Calculated properties

N_O near the a-Al2O3/a-InGa3Zn2O8 interface, 2.5 Å into the amorphous InGa3Zn2O8 from interface 1, at a site bonded to 2 Ga + 2 Zn; HSE (remark: one site in one model; shallow levels aren't counted; includes a wider rearrangement of the stack; a more oxidized form may be more stable); equilibrium trap charge state with EF at Ev of a-InGa3Zn2O8 5 e; stable defect charge for the Fermi level at the bottom of the conduction band of amorphous InGa3Zn2O8 -1 e
V_O + S near the interface of a-HfO2 on a-InGa3Zn2O8, 0.2 Å into the amorphous HfO2 from interface 1; TASK (remark: one site in one model; shallow levels aren't counted; the passivant doesn't stay bonded at the defect; the defect moves or rebonds away from this site; includes a wider rearrangement of the stack; a more oxidized form may be more stable); equilibrium trap charge state with EF at Ev of a-InGa3Zn2O8 6 e